* HfZrO4 (Pc), Pt on Hf's site, polar orthorhombic phase, Hf and Zr in alternate (001) planes, charge 0: r²SCAN (remark: such values missed their lab check, which had only other elements) initial-state Zr 3d binding-energy shift from the perfect crystal (one atom 3.2 Å from the defect's centre) 0.09 eV, initial-state Zr 3d binding-energy shift from the perfect crystal (mean over 2 atoms 3.4 Å from the defect's centre) 0.01 eV, initial-state Hf 4f binding-energy shift from the perfect crystal (one atom 3.4 Å from the defect's centre) 0.10 eV, initial-state Hf 4f binding-energy shift from the perfect crystal (one atom 3.6 Å from the defect's centre) 0.01 eV, initial-state Zr 3d binding-energy shift from the perfect crystal (one atom 3.6 Å from the defect's centre) -0.05 eV, initial-state Hf 4f binding-energy shift from the perfect crystal (one atom 3.8 Å from the defect's centre) -0.28 eV
* ordered Sc₀.₁₂₅Al₀.₈₇₅N (Cm, No. 8), hydrogen dopant on a nitrogen site, ordered alloy, site 4b, coordination 3 Al + 1 Sc, mean host bond length 1.91 Å: HSE06 (remark: a charge may not be stable; the host's gap may be too narrow) transition level above valence band (+2/+1) 2.90 eV, transition level below conduction band (+2/+1) 2.48 eV, transition level above valence band (+1/0) 3.06 eV, transition level below conduction band (+1/0) 2.32 eV
* electron-impact dissociative attachment of WSCl₄ gas forming WSCl₃ and Cl⁻: B2GP-PLYP-D3(BJ)//ωB97X-D3(BJ) (remark: not checked against measurements) thermochemical threshold energy at 0 K -0.41 eV
* hafnon (hafnium(IV) silicate), defect pair of a hydrogen interstitial and a hafnium vacancy, charge 0, spin 1/2, about C1 symmetry, nucleus: Hf with 8 O at 1.99 to 2.40 Å, 2.4 Å from the atom with the most spin: DD-PBE0 on HSE06 geometries (remark: this charge is never the stable one; the isotropic part lacks core polarization) isotropic ¹⁷⁷Hf hyperfine coupling a -10.4 MHz, axial ¹⁷⁷Hf hyperfine coupling b (A∥ = a + 2b) -0.45 MHz
* clean (110) facet of Mo, MoCl5 adsorbed on a full inhibitor layer of benzaldehyde (bound by benzaldehyde → C7H5O* + ½ H2; 2.0 per nm²), 1.54 nm² periodic slab, gas held at 10 Pa: transition-state theory on r²SCAN+rVV10 (remark: not checked against measurements; with estimated vibrations) log10 of the equilibrium fractional coverage by the intact molecule, ignoring reactions (400 °C) 0.0
* zinc-blende boron monophosphide (F4̄3m, No. 216), lanthanum dopant on a boron site, neutral, La relaxed off-center: r²SCAN + T-matrix and Boltzmann transport (remark: this method missed its lab check; rough, as it's largely extrapolated to long waves; rough, as an atom is too loosely held to be harmonic) lattice thermal conductivity at 300 K (1e21 defects/cm³) 17.3 W/(m K)
* hydroxyl-covered wurtzite-type ZnO(0001) bearing 5.6 bridge-bonded OH groups per square nanometer, C atom (in C5H7O2; bonded to O and 2 C; one of 2 alike) of reacted acetylacetone (enol) (split into C5H7O2 (on Zn) and H (on O)), adsorbed at an areal density of 0.92/nm²: r²SCAN+rVV10 (remark: the slab has an unscreened polarization field; other products may be lower) bond length C-O 1.28 Å, shortest bond length C-C 1.40 Å, longest bond length C-C 1.51 Å, height above the adsorbate-free surface's top heavy atom 1.5 Å
* amorphous mixed oxide of indium, gallium and zinc in the atomic proportions 4:2:3, In atom (bonded to 5 O at 2.08 to 2.25 Å), quenched structure 5, no defects: LAK on r²SCAN geometries (remark: such values missed their lab check, which had only other elements; a learned potential made the glass) quadrupole coupling C_Q of ¹¹⁵In 330 MHz
* ionization equilibrium [Cu(HO₂)(H₂O)₄]⁺ ⇌ H⁺ + [Cu(HO₂)(OH)(H₂O)₃] in aqueous media, ligand, in any protonation state: peroxide: PBE0-D3(BJ)/SMD//B3LYP-D4 with no outer waters and a literature proton hydration energy (remark: the same calculation in ωB97M-V/SMD missed its lab check; the method's mean absolute error on like measurements is 4.1 log units) pKa at 25 °C 9.8
* one V atom on free-standing monolayer h-BN with a 21.8° tilt boundary of pentagons and heptagons, with B-B bonds, where it lands from above, in a periodic sheet of 96 atoms: r²SCAN+rVV10 (remark: the cell has a second, opposite boundary) highest filled level relative to the vacuum (on the atom's side) -3.59 eV, lowest empty level relative to the vacuum (on the atom's side) -2.38 eV
* pseudomorphic V film on Pd(110): rev-vdW-DF2 (remark: the same calculation in r2SCAN+rVV10 missed its lab check on wetting; the program warned about an electronic state) binding energy per atom of the first monolayer against free atoms (positive if bound) 5.63 eV
* reaction MoF6(g) + 7/2 SiH3N(CH3)2(g) → MoSi2(s) + 3/2 SiF4(g) + 7/2 CH3NCH2(g) + 7 H2(g): RPBE//rev-vdW-DF2 (remark: this method missed its lab check, putting depositions too far uphill) electronic reaction energy -3.05 eV, reaction free energy with each gas at 1 bar (200 °C) -8.08 eV, reaction free energy with each gas at 1 bar (300 °C) -8.95 eV, reaction free energy with each gas at 1 bar (400 °C) -9.85 eV
* solution-phase equilibrium C₂H₇NO + [Ni(H₂O)₆]²⁺ ⇌ [Ni(C₂H₇NO)(H₂O)₄]²⁺ + 2 H₂O (solvent: water), ligand, in any protonation state: ethanolamine: ωB97M-V/SMD//B3LYP-D4 with no outer waters (remark: this method missed its lab check; the method's mean absolute error on like measurements is 8.1 log units) log10 of the binding constant at 25 °C 8.3, standard Gibbs energy of reaction at 25 °C -47.3 kJ/mol
* O-site N dopant in amorphous InGaZnO (In/Ga/Zn = 3/1/1), at an O position whose bonds measured 1.85 and 1.95 Å to Ga and 2.16 Å to In before the defect was introduced: r²SCAN (remark: a learned potential made the glass; not checked against measurements, and a related check on crystals missed; a single hole may be bound too weakly; one site in one model; in a larger cell the conduction band may take its electrons) effective correlation energy U 0.41 eV
* Si3Ge (P-4m2) with Sb on 4.17% of the Si sites (1.5×10²¹ cm⁻³), ordered alloy, periodic array of neutral dopants, site beside 2 Si and 2 Ge, at the undoped r2SCAN lattice, site symmetry mm2, no spin-orbit coupling: HSE06 on r²SCAN geometries (remark: this method missed its lab check; another form is close in energy, and other methods may prefer it) calculated change in the band gap on doping (between the host-like band edges) -0.069 eV
* a free-standing (01-12) film of 8 cation layers cut from α (corundum, R-3c) Al2O3, indexed on a 4.8 × 4.8 × 13.0 Å cell, with 1 NH3 taken up on each face per 24 Å² cell: r²SCAN+rVV10 (remark: not checked against measurements; the lowest empty level may be a vacuum state; sensitive to the arrangement of H; the k-mesh can miss a band edge) electron affinity (mean of both faces) 0.55 eV, calculated band gap (counting any surface states) 3.72 eV